Computed values

We ran HSE06 hybrid DFT on a Pd_{Mo} center in 2H-MoS2 [P63/mmc, no. 194] (remark: this charge state isn't settled) and found that its distance from the Pd atom to its nearest neighbour, S (charge 0) is 2.31 Å, its displacement of the Pd atom from the lattice site (charge 0) is 0.53 Å, its distance from the Pd atom to its nearest neighbour, S (charge -1) is 2.30 Å, its displacement of the Pd atom from the lattice site (charge -1) is 0.57 Å, its distance from the Pd atom to its nearest neighbour, S (charge -3) is 2.30 Å and its displacement of the Pd atom from the lattice site (charge -3) is 0.59 Å.